Y3Ir2PtSn3 (P-62m) by r²SCAN -> electric field gradient V_zz at Ir 42.9 ×10²¹ V/m², EFG asymmetry (Ir) 0.00, magnitude of the Ir quadrupole coupling constant 847 MHz, frequency of the uppermost Ir NQR line 424 MHz
PaPt3 (P63/mmc) by r²SCAN -> electric field gradient V_zz at Pt 24.9 ×10²¹ V/m², EFG asymmetry (Pt) 0.32
BaIrSi (Cmce) by r²SCAN -> electric field gradient V_zz at Ir 29.5 ×10²¹ V/m², EFG asymmetry (Ir) 0.71
Y2CoIrSi4 (Amm2) by r²SCAN -> electric field gradient V_zz at Ir -8.29 ×10²¹ V/m², EFG asymmetry (Ir) 0.13